Calculated properties

Crystal & Symmetry & System & Theory & Formation energy with Fermi level in mid gap [eV] \\
\hline
alpha-triphosphorus pentanitride & #15 & Si$_{\mathrm{N}}$ center, Wyckoff site 8f, x = 0.14, y = 0.36, z = 0.9, chemical potentials fixed by the decomposition phases & r²SCAN with HSE06 band edges & 5.97 \\